Simulation summary

hafnon (hafnium silicate) by WC => calculated bandgap 5.27 eV [experiment: HfSiO4 (amorphous): band gap = 6.0 eV]
BaPbF₆ (barium hexafluoroplumbate) (R3̄m) by HSE06 => calculated bandgap 5.43 eV
Cl6 Cu1 Li1 Sr1 (P312) by HSE06 => calculated bandgap 1.60 eV
Ag2Al2SO3 (Pc) by evGW0@PBEsol => calculated bandgap 2.18 eV
F2 Se1 Te1 Y2 (C2/m), +0.5% biaxial strain in the (010) plane by LDA => calculated bandgap 0.70 eV
Ba1 Cu2 N1 Si2 (I4/mmm) by HSE06 => calculated bandgap 0.00 eV
O6 Sn1 Sr2 Zr1 (C2/m) by HSE06 => calculated bandgap 5.79 eV
Nb1 Ru4 Ti3 (P4/mmm) by HISS => calculated bandgap 0.00 eV
ordered Ga₀.₇₅Al₀.₂₅As (P3m1) by HSE06 => calculated bandgap 1.49 eV [experiment: Ga0.75Al0.25As (alloy, F-43m): band gap = 1.81 eV (film, 300 K, direct, reflectivity)]
AgTaWMo (Pm) by HSE06 => calculated bandgap 0.00 eV
S1 Se5 Sn2 Zr1 (P3m1) by DD-r²SCANH => calculated bandgap 1.42 eV
Ag1 Hg2 In1 S1 Se3 (Cm) by HSE06 => calculated bandgap 0.22 eV
Hg3 Pt2 Sr1 (P6/mmm), +1.12% shear strain between [0001] and [11-20] by MS-B86bl => calculated bandgap 0.00 eV
La2 Mg1 O6 Zr1 (R3̄) by HSE06 => calculated bandgap 6.11 eV
As1 Nb4 O16 Sb3 (P1) by r²SCAN50+SOC (remark: doubtful: the cell isn't fully relaxed) => calculated bandgap 6.34 eV
Cu1 S1 Sb1 Si1 (R3m) by B3PW91 => calculated bandgap 1.40 eV
B1 Ga1 P2 (R3m), +1% biaxial strain in the (0001) plane by evGW@r²SCAN => calculated bandgap 1.46 eV
Ag2 B2 S3 Se1 (P1) by PBEsol => calculated bandgap 1.35 eV
Ag2 Cd1 S1 Sn1 Te3 (Cm) by evGW0@r²SCAN => calculated bandgap 0.47 eV
LiNa2AgI4 (I-42m) by HSE06 => calculated bandgap 4.14 eV
Ga1 O3 Sc1 (R3c) by HSE06 => calculated bandgap 5.74 eV
Mg1 Te4 V2 (C2/m) by HSE06 (remark: doubtful: the gap is so narrow that the bands may be crossed or inverted) => calculated bandgap 0.13 eV
ZnS (zinc sulfide) (P3m1) by evGW0@PBEsol => calculated bandgap 3.52 eV [experiment: ZnS (zincblende, F-43m): band gap = 3.8 eV (direct)]
Al2 Ga3 P2 Sb3 (R3m), on the lattice of Ga3Al2As2Sb3 by SCAN+rVV10 => calculated bandgap 0.25 eV
La2Rh4ZnIn5 (Cmmm) by r²SCAN => calculated bandgap 0.00 eV
ordered Hf₀.₂₅Zr₀.₇₅Au₂ (Immm) by rVV10 => calculated bandgap 0.00 eV
RbTlCuAuI4 (C2) by r²SCAN => calculated bandgap 2.57 eV
Cd2 S2 Se3 Zn3 (R3m), +2% biaxial strain in the (11-20) plane by AM05 => calculated bandgap 0.53 eV
Br1 Cs2 Hf1 I5 (I4mm) by PBEsol => calculated bandgap 2.02 eV
CuIn2PSe2 (I-4m2), at 2 GPa by HSE06 => calculated bandgap 0.94 eV
ZrTiSn (P4/nmm) by HISS => calculated bandgap 0.00 eV
Cl1 H1 K2 O1 (P2₁/m) by r²SCAN => calculated bandgap 4.50 eV